Simulation summary

1. BaPtSn in C2/m: DFT (r2SCAN) (remark: metallic, and in good metals electrons carry most of the heat) B/G 1.88, compressional wave velocity 2.72 km s⁻¹, transverse sound velocity 1.52 km s⁻¹, mean acoustic wave velocity 1.69 km s⁻¹, Debye temperature T_D 163 K, κ_ph,min 0.34 W/m-K